compound, space group, functional, remark, magnetic moment per atom [μB per atom]
orthorhombic MnSeO3 (manganese selenite), Pnma, DFT (r2SCAN), -, 0.00
tetragonal AlCu5Pd2, P4/mmm, DFT (r2SCAN), -, 0.00
triclinic ZrHf14CrO32, P1, DFT (r2SCAN), the magnetic order is undecided, 0.04
monoclinic Zr5HfN6, C2/m, DFT (r2SCAN), -, 0.00
tetragonal MoKN2, I-42d, DFT (r2SCAN), -, 0.00
K2(ClO4)Cl, P4/nmm, DFT (r2SCAN), -, 0.00
hexagonal Fe3MnTi2, P63/mmc, DFT (r2SCAN), -, 1.16
triclinic Ag4Ta7PF48, P1, r2SCAN+D4, the magnetic order is undecided, 0.07
monoclinic Pd15TiB8, Cm, DFT (r2SCAN), -, 0.00
full-Heusler InHfPd2, -, r2SCAN+rVV10, -, 0.00
Zn3In2F8, R-3m, DFT (r2SCAN), -, 0.00
hexagonal Y4SeS3, P63/mmc, DFT (r2SCAN), -, 0.00